{"formula": "H interstitial near the amorphous Al2O3/amorphous InGaZnO4 interface", "case": "4.7 Å deep in the amorphous InGaZnO4 measured from interface #1, number of bonds: 1 to O for charge +1 e, 1 to In and 1 to Zn for charge -1 e", "xc": "HISS", "remark": "one site in one model; shallow levels aren't counted; includes a wider rearrangement of the stack", "q for E_VBM ≤ EF ≤ E_CBM in a-InGaZnO4 [e]": 1}
{"formula": "V_O + H near the interface of a-SiO2 on a-InGaZnO4", "case": "2.2 angstroms inside the InGaZnO4 (amorphous) from interface 1", "xc": "HSE06", "remark": "one site in one model; shallow levels aren't counted; the passivant doesn't stay bonded at the defect; includes a wider rearrangement of the stack; its depth differs with its charge", "q for E_VBM ≤ EF ≤ E_CBM in a-InGaZnO4 [e]": 3}
{"formula": "oxygen vacancy near the a-HfO2/a-InGaZnO4 interface", "case": "at a depth of 4.4 Å in amorphous HfO2 from interface 2, 3-fold coordinated by Hf", "xc": "HSE06", "remark": "one site in one model; shallow levels aren't counted; a lower structure may be missing", "q for E_VBM ≤ EF ≤ E_CBM in a-InGaZnO4 [e]": 2}